Computed values

Sr$_{4}$Ga$_{3}$Sn in Pmm2 / DFT (r2SCAN) / mean Bader basin volume (Sr): 23.3 Å³ / mean Bader basin volume (Ga): 39.3 Å³ / mean Bader basin volume (Sn): 46.5 Å³
CrGaAl in P4$_{2}$/mmc / DFT (r2SCAN) / reflectance (450 nm): 59 % / reflectance (550 nm): 50 % / reflectance (633 nm): 44 % / reflectance (650 nm): 43 %
K3OsO4(OH)2 in P21/m / r2SCAN shifted to the HSE06 gap / refractive index at 589 nm (at 9° from a): 1.86 / refractive index at 589 nm (nearly perpendicular to the ab plane): 2.09 / refractive index at 589 nm (along b): 2.12
Bi(TeO3)F in P21/m / hybrid DFT (HSE06) / theoretical least direct gap: 4.59 eV / theoretical band gap with spin-orbit coupling: 4.03 eV / theoretical least direct gap with spin-orbit coupling: 4.15 eV